Computed values

HSEsol predicts that F6GeMn (P-1, #2) (remark: doubtful) has a hole eff. mass (directional harmonic avg.) of 3.011 m_e.